Simulation summary

crystal	symmetry	theory	remark	calculated gap between filled and empty bands at the mesh's k-points, which can be wider than the band gap (0 if under 0.1 eV) [eV]
Cr4Cs2O9	P42/m	PBE+U	-	0.93
Cr2F6Hg2O	I41/amd	DFT-r2SCAN	-	0.00
HgMnO4Sb	P4322	PBE+U	-	0.00
Ta7Co3B8	P6/mmm	DFT-PBE	-	0.00
RbKMnF4	P4/mmm	DFT-r2SCAN	-	3.09
spiroffite (Mn2O8Te3)	-	PBE+U	-	2.63
B3FFe5O9	Cm	PBE+U	-	2.59
Ba5Nb2V2O15	P-3m1	PBE+U	-	2.56
Eu3O14SrTa4	Immm	PBE+U	-	0.17
Ni2O5Ti	C2/c	DFT-r2SCAN	-	0.00
B2Co5Li5	F-43m	DFT-PBE	-	0.00
TmFe12B6	R-3m	DFT-PBE	4f levels left out	0.00
C2HgNiO6	R-3	DFT-r2SCAN	-	1.90
AlCoHgO4	Imma	DFT-r2SCAN	-	1.48
Ca2Co10Bi3	R3m	DFT-PBE	-	0.00
F10Ni3Sr2	C2/m	DFT-r2SCAN	-	3.22
Fe5CdO8	I-4m2	DFT-r2SCAN	-	0.00
ErGa2Ni3	P-62m	DFT-PBE	4f levels left out	0.00
B4DyO12V3	R32	DFT-r2SCAN	4f levels left out	0.00
Hf4NiP	P4/mcc	DFT-PBE	-	0.00
DyMn6Sn6	P6/mmm	DFT-PBE	4f levels left out	0.00
TbCo4Ni3O12	Im-3	DFT-r2SCAN	4f levels left out	0.00
CrCuF6Na2	Pnnm	DFT-r2SCAN	-	1.33
CoLiO4Pt	Imma	DFT-r2SCAN	-	1.80